r2SCAN+rVV10 predicts that Ta3Ni7 (C2/m) has an energy of formation of -0.31 eV per atom.
DFT (r2SCAN) predicts that ordered Sc2Se0.5S2.5 (Cm, monoclinic) has an energy of formation of -2.16 eV per atom.
r2SCAN+U gives the (22-1) surface of GaMoO3 (C2/c) an ionization potential of 5.19 eV.
DFT (r2SCAN) predicts that Na2Sn3 (Fdd2) has an energy of formation of -0.16 eV per atom.